{"compound": "BeCd₃S₄", "space_group": "I4̄2m, No. 121", "system": "ε_[110] = +1%, uniaxial", "method": "PBEsol", "hole effective mass (harmonic mean over directions) [m_e]": 0.381, "ΔE vs. the undeformed cell [meV atom⁻¹]": 0.406, "axial stress under uniaxial loading (tensile positive) [GPa]": 0.689}
{"compound": "Al₆Se₅S", "space_group": "P3m1, No. 156", "system": "-3% biaxial strain parallel to (0001)", "method": "LDA", "hole effective mass (harmonic mean over directions) [m_e]": 0.674}